When O vacancy with 2 added H atoms near the amorphous HfO2/amorphous InGa3Zn2O8 interface (0.1 Å into the a-HfO2 from interface 2) is calculated with HISS (remark: one site in one model; one charge is only metastable; the glass itself may hold the carrier; includes a wider rearrangement of the stack; the same calculation in HSE06 missed its lab check), the transition level above valence band of amorphous InGa3Zn2O8 (+2/0) is 4.26 eV.

We ran r²SCAN on O vacancy in the vicinity of the a-InGa3Zn2O8/a-Al2O3 interface (3.2 Å deep in the a-Al2O3 layer measured from interface 1, bonded to 4 Al) (remark: one site in one model; one charge is only metastable; the same calculation in HSE06 missed its lab check) and found that its transition level above valence band of amorphous InGa3Zn2O8 (+1/0) is 3.10 eV.